DFT results

## Y4GaN3 (space group P63/mmc)
DFT-r2SCAN results
remark: the crystal is unstable
energy released on reaction with solid Cu: 0.87 eV per Cu atom